1. Ba2IrO6 (Fm-3m), biaxially strained by +4.5% in the (110) plane: DFT-PBEsol mean density of states in a window of roughly ±0.2 eV centred on EF 0.616 states/eV per atom, strain energy 17.16 meV atom⁻¹, mean in-plane stress σ∥ (positive = tensile) 3.938 GPa